Calculated properties

Q: What does HSE06 on r2SCAN geometries give for an O atom (bonded to 2 In, 1 Ga and 1 Zn; 3.17 Å from the defect) at an O vacancy (charge +2; the missing O was bonded to 1 In and 1 Ga; nearest metals In at 2.4 Å, Ga at 2.5 Å, In at 3.0 Å, Ga at 3.3 Å and Zn at 3.3 Å) in InGaZnO₄ (amorphous, low density, 4.75 g/cm³) (remark: such values missed their lab check; a learned potential made the glass; includes a lasting rearrangement of the glass)?
A: The ¹⁷O quadrupolar coupling constant C_Q is 3.68 MHz.

Q: What does DFT (r2SCAN) give for an O atom (neighbours Ga at 1.85 Å (which has 4 O), In at 2.16 Å (6 O), In at 2.16 Å (5 O); 2.09 Å from the defect) at an O vacancy (charge +2; the missing O was bonded to 2 In and 1 Ga; nearest metals In at 2.1 Å, In at 2.2 Å, Ga at 2.2 Å, In at 3.2 Å and In at 3.9 Å) in amorphous In-Ga-Zn oxide (In:Ga:Zn = 4:1:1) (remark: such values missed their lab check; a learned potential made the glass)?
A: The ¹⁷O quadrupolar coupling constant C_Q is 4.51 MHz and the quadrupolar asymmetry parameter ηQ is 0.36.

Task: estimate the r2SCAN with semicore states result for an O atom (bonded to 1 In, 2 Ga and 1 Zn at 1.90 to 2.22 Å) in amorphous InGaZnO_x (In/Ga/Zn molar ratio 2/2/1) (quenched sample no. 3, free of defects) (remark: such values missed their lab check; a learned potential made the glass).
Answer: ¹⁷O quadrupolar coupling constant C_Q -2.80 MHz

Q: What does DFT (r2SCAN) give for an O atom (bonded to 3 Ga at 1.84 to 1.99 Å) in glassy Ga₂O₃ (quenched sample no. 3, free of defects) (remark: such values missed their lab check; a learned potential made the glass)?
A: The ¹⁷O quadrupolar coupling constant C_Q is 4.72 MHz and the quadrupolar asymmetry parameter ηQ is 0.47.

Task: estimate the HSE06 on r2SCAN geometries result for an O atom (bonded to 3 In and 1 Zn; 2.64 Å from the defect) at interstitial H (charge -1; as H on metal; nearest metals In at 2.0 Å, In at 2.0 Å, In at 2.3 Å, Zn at 3.0 Å and Zn at 3.0 Å) in amorphous InGaZnO_x (In/Ga/Zn molar ratio 4/2/3) (remark: such values missed their lab check; a learned potential made the glass; usually not the lowest form at this charge; includes a lasting rearrangement of the glass).
Answer: ¹⁷O quadrupolar coupling constant C_Q -3.26 MHz

Task: estimate the HSE06 on r2SCAN geometries result for an O atom (bonded to 4 In at 2.09 to 2.40 Å) (the lower in coupling of 2 such) in amorphous In-Zn oxide (In:Zn = 5:1) (defect-free, quenched sample 2) (remark: such values missed their lab check; a learned potential made the glass; the sign means little, as η is near 1).
Answer: ¹⁷O quadrupolar coupling constant C_Q 2.88 MHz

Task: estimate the DFT (r2SCAN) result for an O atom (bonded to 3 Ga; 1.87 Å from the defect) at interstitial H (charge +1; as a hydroxyl; nearest metals Ga at 2.4 Å, Ga at 2.4 Å, Ga at 2.7 Å, Ga at 2.8 Å and Ga at 3.2 Å) in amorphous In-Ga-Zn oxide (In:Ga:Zn = 1:2:1) (remark: such values missed their lab check; a learned potential made the glass; includes a lasting rearrangement of the glass; the sign means little, as η is near 1).
Answer: ¹⁷O quadrupolar coupling constant C_Q -4.72 MHz and quadrupolar asymmetry parameter ηQ 0.91

Task: estimate the HSE06 on r2SCAN geometries result for an O atom (neighbours Zn at 2.01 Å (which has 4 O), Zn at 2.03 Å (4 O), In at 2.14 Å (5 O), In at 2.31 Å (4 O); 2.43 Å from the defect) at an O vacancy (charge 0; the missing O was bonded to 3 In and 1 Ga; nearest metals Ga at 1.6 Å, In at 1.9 Å, In at 2.4 Å, In at 2.4 Å and Ga at 3.5 Å) in amorphous InGaZnO_x (In/Ga/Zn molar ratio 2/1/2) (remark: such values missed their lab check; a learned potential made the glass).
Answer: ¹⁷O quadrupolar coupling constant C_Q -3.30 MHz and quadrupolar asymmetry parameter ηQ 0.27

Task: estimate the DFT (r2SCAN) result for an O atom (bonded to 3 In; 3.74 Å from the defect) at interstitial H (charge -1; as a hydroxyl; nearest metals Ga at 2.5 Å, Ga at 2.5 Å, In at 2.5 Å, In at 2.6 Å and In at 2.7 Å) in amorphous In-Ga-O with In:Ga = 3:1 (remark: such values missed their lab check; a learned potential made the glass; metals trap two of the electrons, and in HSE06 such forms are almost never as stable as charge +1).
Answer: ¹⁷O quadrupolar coupling constant C_Q -3.37 MHz and quadrupolar asymmetry parameter ηQ 0.89

Task: estimate the LAK on r2SCAN geometries result for an O atom (bonded to 2 In and 1 Zn at 1.91 to 2.11 Å) in amorphous InGaZnO_x (In/Ga/Zn molar ratio 2/1/1) (quenched sample no. 2, free of defects) (remark: such values missed their lab check; a learned potential made the glass).
Answer: ¹⁷O quadrupolar coupling constant C_Q 3.98 MHz

Q: What does DFT (r2SCAN) give for an O atom (bonded to 1 In and 3 Zn at 1.96 to 2.13 Å) (the higher in coupling of 2 such) in amorphous In-Zn-O with In:Zn = 1:3 (quenched sample no. 4, free of defects) (remark: such values missed their lab check; a learned potential made the glass)?
A: The ¹⁷O quadrupolar coupling constant C_Q is 2.74 MHz and the quadrupolar asymmetry parameter ηQ is 0.27.

Task: estimate the DFT (r2SCAN) result for an O atom (bonded to 3 Ga; to 4 Ga without the defect; 2.40 Å from the defect) at an O vacancy holding two H (charge +2; as one H on metal and a hydroxyl; the missing O was bonded to 2 Ga and 2 Zn; nearest metals Ga at 1.8 Å, Zn at 2.2 Å, Ga at 2.3 Å, Zn at 2.5 Å and Ga at 3.2 Å) in amorphous Ga-Zn-O with Ga:Zn = 5:1 (remark: such values missed their lab check; a learned potential made the glass).
Answer: ¹⁷O quadrupolar coupling constant C_Q 5.43 MHz and quadrupolar asymmetry parameter ηQ 0.08

Task: estimate the LAK on r2SCAN geometries result for an O atom (bonded to 2 In and 2 Zn at 1.99 to 2.23 Å) (the lower in coupling of 2 such) in amorphous In-Zn-O with In:Zn = 1:2 (quenched sample no. 1, free of defects) (remark: such values missed their lab check; a learned potential made the glass).
Answer: ¹⁷O quadrupolar coupling constant C_Q -1.79 MHz

Task: estimate the LAK on r2SCAN geometries result for an O atom (bonded to 3 Ga at 1.86 to 1.91 Å) (the higher in coupling of 2 such) in amorphous Ga-Zn oxide (Ga:Zn = 2:1) (defect-free, quenched sample 2) (remark: such values missed their lab check; a learned potential made the glass).
Answer: ¹⁷O quadrupolar coupling constant C_Q 5.27 MHz

Task: estimate the LAK on r2SCAN geometries result for an O atom (bonded to 1 Ga and 3 Zn; 3.95 Å from the defect) at interstitial H (charge -1; as a hydroxyl; nearest metals In at 2.5 Å, Zn at 2.7 Å, Zn at 2.7 Å, Zn at 2.7 Å and Zn at 2.7 Å) in amorphous InGaZnO_x (In/Ga/Zn molar ratio 1/1/4) (remark: such values missed their lab check; a learned potential made the glass; metals trap two of the electrons, and in HSE06 such forms are almost never as stable as charge +1; includes a lasting rearrangement of the glass).
Answer: ¹⁷O quadrupolar coupling constant C_Q 1.24 MHz

Task: estimate the DFT (r2SCAN) result for an O atom (bonded to 2 Ga and 1 Zn; 2.77 Å from the defect) at interstitial H (charge +1; as a hydroxyl; nearest metals Ga at 2.3 Å, Zn at 2.5 Å, In at 2.6 Å, In at 2.9 Å and Ga at 2.9 Å) in amorphous InGaZnO_x (In/Ga/Zn molar ratio 1/3/6) (remark: such values missed their lab check; a learned potential made the glass).
Answer: ¹⁷O quadrupolar coupling constant C_Q 5.68 MHz and quadrupolar asymmetry parameter ηQ 0.18

Task: estimate the r2SCAN with semicore states result for an O atom (bonded to 2 Ga and 1 Zn at 1.87 to 1.96 Å) in amorphous Ga-Zn-O with Ga:Zn = 1:1 (quenched sample no. 2, free of defects) (remark: such values missed their lab check; a learned potential made the glass).
Answer: ¹⁷O quadrupolar coupling constant C_Q 4.82 MHz

Q: What does LAK on r2SCAN geometries give for an O atom (bonded to 1 In and 2 Zn; 2.52 Å from the defect) at interstitial H (charge -1; as H on metal; nearest metals Ga at 1.5 Å, Zn at 2.5 Å, In at 2.5 Å, Ga at 3.0 Å and Zn at 3.4 Å) in amorphous InGaZnO_x (In/Ga/Zn molar ratio 1/3/2) (remark: such values missed their lab check; a learned potential made the glass; usually not the lowest form at this charge)?
A: The ¹⁷O quadrupolar coupling constant C_Q is 4.84 MHz.

Task: estimate the LAK on r2SCAN geometries result for an O atom (bonded to 1 In and 3 Zn; 3.64 Å from the defect) at interstitial H (charge -1; as H on metal; nearest metals Zn at 1.7 Å, Zn at 1.7 Å, Zn at 1.8 Å, In at 2.9 Å and Zn at 3.3 Å) in amorphous InGaZnO_x (In/Ga/Zn molar ratio 5/1/6) (remark: such values missed their lab check; a learned potential made the glass; usually not the lowest form at this charge; includes a lasting rearrangement of the glass).
Answer: ¹⁷O quadrupolar coupling constant C_Q 2.26 MHz

Q: What does DFT (r2SCAN) give for an O atom (bonded to 4 In; 3.21 Å from the defect) at interstitial H (charge -1; as H on metal; nearest metals Ga at 1.7 Å, Ga at 2.2 Å, In at 2.3 Å, In at 2.9 Å and Ga at 3.1 Å) in amorphous In-Ga-O with In:Ga = 1:1 (remark: such values missed their lab check; a learned potential made the glass; usually not the lowest form at this charge; includes a lasting rearrangement of the glass)?
A: The ¹⁷O quadrupolar coupling constant C_Q is 1.39 MHz and the quadrupolar asymmetry parameter ηQ is 0.66.

Q: What does DFT (r2SCAN) give for an O atom (bonded to 2 In and 1 Ga; 2.82 Å from the defect) at an O vacancy holding one H (charge +1; as H on metal; the missing O was bonded to 2 In and 1 Ga; nearest metals Ga at 1.9 Å, In at 2.0 Å, In at 2.1 Å, Ga at 3.4 Å and In at 3.6 Å) in amorphous In-Ga-O with In:Ga = 2:1 (remark: such values missed their lab check; a learned potential made the glass)?
A: The ¹⁷O quadrupolar coupling constant C_Q is 3.14 MHz and the quadrupolar asymmetry parameter ηQ is 0.18.

Task: estimate the r2SCAN with semicore states result for an O atom (bonded to 4 In at 2.06 to 2.32 Å) in glassy In₂O₃ (quenched sample no. 3, free of defects) (remark: such values missed their lab check; a learned potential made the glass).
Answer: ¹⁷O quadrupolar coupling constant C_Q -1.46 MHz

Q: What does DFT (r2SCAN) give for an O atom (bonded to 4 Zn; 3.01 Å from the defect) at an O vacancy (charge +2; the missing O was bonded to 4 Zn; nearest metals Zn at 2.1 Å, Zn at 2.4 Å, Zn at 2.5 Å, Zn at 2.9 Å and Ga at 3.0 Å) in amorphous Ga-Zn oxide (Ga:Zn = 1:2) (remark: such values missed their lab check; a learned potential made the glass; includes a lasting rearrangement of the glass)?
A: The ¹⁷O quadrupolar coupling constant C_Q is 3.01 MHz and the quadrupolar asymmetry parameter ηQ is 0.83.

Q: What does r2SCAN with semicore states give for an O atom (bonded to 4 Zn at 1.91 to 1.95 Å) in amorphous In-Zn-O with In:Zn = 1:1 (quenched sample no. 3, free of defects) (remark: such values missed their lab check; a learned potential made the glass)?
A: The ¹⁷O quadrupolar coupling constant C_Q is 2.57 MHz.

Q: What does HSE06 on r2SCAN geometries give for an O atom (bonded to 2 In and 2 Zn; 3.07 Å from the defect) at an O vacancy holding one H (charge -1; as H on metal; the missing O was bonded to 3 In and 1 Zn; nearest metals In at 1.7 Å, In at 2.0 Å, In at 2.3 Å, In at 3.5 Å and In at 3.9 Å) in amorphous In-Ga-Zn oxide (In:Ga:Zn = 10:1:1) (remark: such values missed their lab check; a learned potential made the glass; it may ionize in a larger cell; metals trap two of the electrons, and in HSE06 such forms are almost never as stable as charge +1)?
A: The ¹⁷O quadrupolar coupling constant C_Q is 1.18 MHz.